Compound, Symmetry, Theory, Remark, "E_mix (ref. Cs₂CeBr₆ and Cs₂CeI₆, both P3̄m1) [meV/atom]"
Cs₂CeIBr₅, Cm, PBEsol+U, doubtful: it includes the strain energy of another functional's geometry, 3.860